DFT results

| compound | space group | case | functional | remark | E_surf [J m⁻²] |
|---|---|---|---|---|---|
| Ni₂InGa₂(101̄0) surface | #164 | film 11.0 angstroms in thickness | HSE | doubtful: it includes the strain energy of another functional's geometry | 1.56 |
| Ba₂Au₂Sn(010) surface | #71 | film 9.6 angstroms in thickness | r²SCAN+SOC | doubtful: it includes the strain energy of another functional's geometry | 0.49 |
| Nb2Ni | I4/mcm | (100) surface, 6.2 Å film | GGA-PBEsol | - | 2.83 |
| PtAu₂(112̄0) surface | #164 | film 5.7 angstroms in thickness | EAM (force field) | - | 0.75 |
| K₂TlPO₄(100) surface | #44 | film 5.7 angstroms in thickness | r²SCAN+D4 | - | 0.42 |
| HfPo(101̄0) surface | #194 | film 12.8 angstroms in thickness | r²SCAN+SOC | doubtful: it includes the strain energy of another functional's geometry | -0.13 |
| Hf₂GaN(101̄0) surface | #194 | film 13.8 angstroms in thickness | GGA-PBEsol | - | 2.57 |
| Sc₄Au₂CuGa(112̄0) surface | #166 | film 7.0 angstroms in thickness | GGA-PBEsol | - | 1.31 |
| Co₃Ag₂Al(100) surface | #12 | film 16.2 angstroms in thickness | SOGGA | doubtful: it includes the strain energy of another functional's geometry | 2.01 |
| NiBi₂(110) surface | #205 | film 9.2 angstroms in thickness | LDA | doubtful: it includes the strain energy of another functional's geometry | 0.81 |
| SrAuBi | F-43m | (110) surface, 10.0 Å film | LDA | doubtful: it includes the strain energy of another functional's geometry | 0.85 |
| ZrIrNiAl(110) surface | #216 | film 8.8 angstroms in thickness | PET-OMat-S (machine-learned potential) | - | 1.48 |
| Ba₂Cu₃O₅(100) surface | #65 | film 7.9 angstroms in thickness | LDA | doubtful: it includes the strain energy of another functional's geometry | 1.03 |
| TiGe₂(112̄0) surface | #180 | film 10.6 angstroms in thickness | rVV10 | doubtful: it includes the strain energy of another functional's geometry | 1.49 |
| α-VIr | Cmmm | (100) surface, 5.8 Å film | GGA-PBEsol | - | 3.43 |
| Ta₂Sn(100) surface | #139 | film 8.8 angstroms in thickness | PET-OMAD-S (machine-learned potential) | - | 2.26 |
| Sc3Pd2 | P4/mbm | (100) surface, 10.9 Å film | PET-MAD-S 1.6 (machine-learned potential) | - | 1.55 |
| Sc₄HfCu₅(110) surface | #123 | film 9.0 angstroms in thickness | HSE | doubtful: it includes the strain energy of another functional's geometry | 1.44 |
| MgHg3S3Se | R3m | (11-20) surface, 6.3 Å film | r²SCAN+rVV10 | doubtful: it includes the strain energy of another functional's geometry | 0.45 |
| Ir₂CuAl₄(0001) surface | #166 | film 13.3 angstroms in thickness | GGA-PBEsol | - | 1.63 |
| SrPtGa₃(100) surface | #63 | film 9.4 angstroms in thickness | GGA-PBEsol | - | 1.23 |
| MgPb₄Se₅(100) surface | #12 | film 12.2 angstroms in thickness | r²SCAN | - | 0.37 |
| Ca₂Nb₂O₇(110) surface | #12 | film 5.5 angstroms in thickness | MACE-MPA-0 (machine-learned potential) | - | 0.65 |
| CoNi₅Cu₄(110) surface | #123 | film 5.2 angstroms in thickness | MACE-MPA-0 (machine-learned potential) | - | 1.93 |